Computed values

r2SCAN predicts that Sc3Rh2Zn (P4/mmm) has an elastic stiffness constant C33 of 159.5 GPa, an elastic stiffness constant C44 of 58.18 GPa, a ν_VRH of 0.300, a longitudinal sound speed in the polycrystalline material of 5.366 km s⁻¹, a v_t (polycrystal) of 2.869 km s⁻¹ and a θ_D from the mean sound velocity of 369.6 K. HSE06 gives trigonal Hf2Zr2C (P-3m1) an elastic stiffness constant C33 of 235.7 GPa, an elastic stiffness constant C44 of 58.42 GPa, a ν_VRH of 0.237, a longitudinal sound speed in the polycrystalline material of 4.871 km s⁻¹, a v_t (polycrystal) of 2.861 km s⁻¹ and a θ_D from the mean sound velocity of 352.2 K.